a (101)-oriented Ra2TeH2 surface [I4/mmm, No. 139] (4.2 Å film) was studied in HSE, where its theoretical direct band gap equals 2.689 eV.
Within GAM, a (110)-oriented ordered Hf0.5Ti0.5Se2 surface [Imma, No. 74] (5.2 Å film) is found to have a theoretical direct band gap of 1.002 eV.
Within HSEsol, a (010)-oriented In3Al2N3P2 surface [Cm, No. 8] (7.2 Å film) is found to have a theoretical direct band gap of 1.992 eV.
The (110) surface of Fr3IrF6 [Fm-3m] (13.6 Å film) was studied in HSE12s (remark: doubtful: the cells may differ in a second way, such as a distortion that only some of them made, so their differences needn't come from the stated change), where its theoretical direct band gap equals 3.401 eV.
a (100)-oriented BaO4 surface [C2/c, No. 15] (4.9 Å film) was studied in HSE12s, where its theoretical direct band gap equals 0.905 eV.
An isolated sheet of PbCdBr2I2 [C2/m, No. 12] (2 layers) was studied in r2SCAN+rVV10, where its theoretical direct band gap equals 3.212 eV.
Within HSE, CsRbAuP [Ama2, No. 40] is found to have a theoretical direct band gap of 1.515 eV.
A sheet of TlCuSe [P4/nmm] (1 layer) was studied in HSE12s, where its theoretical direct band gap equals 1.548 eV.
Within HSE12s, a (11-20)-oriented BaSrNCl surface [R3m, No. 160] (15.7 Å film) is found to have a theoretical direct band gap of 1.693 eV.
The (11-20) surface of ZnInPS [R3m] (4.0 Å film) was studied in HSE, where its theoretical direct band gap equals 3.085 eV.
Within HSEsol, the (11-20) surface of RbLiPbCl6 [P312] (6.6 Å film) is found to have a theoretical direct band gap of 3.063 eV.
Within rev-vdW-DF2, an isolated sheet of Sb3AsSe6 [P21/m, No. 11] (2 layers) is found to have a theoretical direct band gap of 0.441 eV.
Within r²SCAN, a thin (11-20)-oriented layer of MgCd2HgTe4 (about 9 Å thick, with Se for the outermost Te) is found to have a theoretical direct band gap of 1.493 eV.
Within N12-SX, a (100)-oriented Cs2MgCl4 surface [I4/mmm, No. 139] (5.1 Å film) is found to have a theoretical direct band gap of 5.827 eV.
a (101)-oriented BaLa2O2 surface [I4/mmm, No. 139] (4.1 Å film) was studied in HSE, where its theoretical direct band gap equals 0.410 eV.
Within N12-SX, a (110)-oriented KBaHgSb surface [F-43m, No. 216] (8.7 Å film) is found to have a theoretical direct band gap of 0.752 eV.
Within HSE06+D3, ScSb5Se6Te3 [Cm, No. 8] is found to have a theoretical direct band gap of 1.005 eV.
a (100)-oriented K2NaI3 surface [Immm, No. 71] (9.5 Å film) was studied in HSE, where its theoretical direct band gap equals 4.298 eV.
Within HISS, a (010)-oriented Mg2Cd2STe3 surface [Cm, No. 8] (8.9 Å film) is found to have a theoretical direct band gap of 3.115 eV.
Within HSEsol, a sheet of MgSnSi2O6 [R3] (2 layers) is found to have a theoretical direct band gap of 3.773 eV.
Within HSE, a (100)-oriented HfTi2SiO8 surface [Cmm2, No. 35] (9.6 Å film) is found to have a theoretical direct band gap of 2.806 eV.
Within HSE, a (010)-oriented InAlPSb surface [Cc, No. 9] (8.5 Å film) is found to have a theoretical direct band gap of 1.967 eV.
a (010)-oriented Zn2SiF8 surface [C2/m, No. 12] (9.7 Å film) was studied in AM05, where its theoretical direct band gap equals 3.762 eV.
Within HSE12s, the (100) surface of Sc4TiO4Se4 [C2/m] (13.1 Å film) (remark: doubtful) is found to have a theoretical direct band gap of 0.207 eV.